- rhombohedral CsHoTe2 (R-3m): DFT (PBE) (remark: 4f moments left out) net moment 0.00 μB/atom
- monoclinic InTaS3I (Pc): r2SCAN+rVV10 density 5.15 g/cm³, energy above competing phases 51 meV/atom, cohesive energy 4.52 eV/atom, states at Fermi level 0.29 per eV per atom
- rhombohedral MnCo3 (R-3m): DFT (r2SCAN) calculated band gap 0.00 eV
- hexagonal MnO (P63/mmc): r2SCAN+U net moment 0.00 μB/atom
- Tl2C15F2 (P1): r2SCAN+rVV10 density 4.63 g/cm³, energy above competing phases 29 meV/atom, cohesive energy 6.80 eV/atom
- orthorhombic Ba2VO3N (Pnma): DFT (r2SCAN) volume 17.4 Å³/atom
- tetragonal Li4BaTe3 (P4/mmm), element: Ba: r2SCAN, harmonic lowest optical phonon at Γ (negative if imaginary) by r2SCAN 47 cm⁻¹, highest phonon at Γ without the LO shift by r2SCAN 388 cm⁻¹, lowest phonon among the waves that double the cell (negative if imaginary) by r2SCAN 23 cm⁻¹, most imaginary phonon (negative, or 0 if there is none) by r2SCAN 0 cm⁻¹, top of the phonon spectrum by r2SCAN 406 cm⁻¹, mean phonon frequency by r2SCAN 186 cm⁻¹
- cubic Ar2NaIF6 (Fm-3m): DFT (r2SCAN) volume 17.6 Å³/atom
- orthorhombic LaMoN3 (Pna21): DFT (r2SCAN) density 7.01 g/cm³, energy above competing phases 8 meV/atom, cohesive energy 5.88 eV/atom
- trigonal BaV2Cl6 (P-31m): r2SCAN+U energy of formation -2.02 eV/atom
- orthorhombic BaMnAsP (Imm2): DFT (r2SCAN) largest atomic moment 3.79 μB, magnetisation 0.00 T, lead of parallel spins over the best other order -519 meV per magnetic atom
- rhombohedral Li3Ni4O7 (R3): r2SCAN+U+rVV10 fit to orders magnon bandwidth by the fit to orders 260 meV
- hexagonal LiFeAlH6 (P6322): DFT (r2SCAN) calculated band gap 2.35 eV
- orthorhombic BaZrTe3 (Pnma): r2SCAN+rVV10 density 6.06 g/cm³, energy above competing phases -2 meV/atom, cohesive energy 4.63 eV/atom
- rhombohedral NbW8Mn (R3m): DFT (r2SCAN) net moment 0.00 μB/atom
- tetragonal Hf2AgCd (P4/nmm): DFT (r2SCAN) energy of formation -0.12 eV/atom
- ScB (R-3m): DFT (PBE) density 3.36 g/cm³, cohesive energy 5.80 eV/atom, states at Fermi level 0.69 per eV per atom
- LiCuMnO4 (Imma): r2SCAN+U net moment 0.14 μB/atom
- orthorhombic TaNiBe (Imma): DFT (r2SCAN) largest atomic moment 0.39 μB, magnetisation 0.27 T, size of the spin polarisation at Fermi level 12 %, lead of parallel spins over the best other order 12 meV per magnetic atom
- TlSrTaO4 (Cmcm): hybrid DFT (HSE06) energy of formation -2.48 eV/atom
- triclinic LiCuPd2Cl6 (P-1): hybrid DFT (HSE06) calculated least direct gap 1.87 eV
- cubic Mn2WSi (Fm-3m): DFT (PBE) energy of formation -0.26 eV/atom
- hexagonal NiMoN2 (P63/mmc): DFT (r2SCAN) shear modulus 155.8 GPa, Young's modulus 395 GPa
- Be18Al2SiC11 (P-3m1): DFT (r2SCAN) calculated band gap 0.12 eV